Calculated properties

Calculations on Hf2ZnN in P63/mmc with SOGGA yield an atomic volume of 15.1 Å3/atom.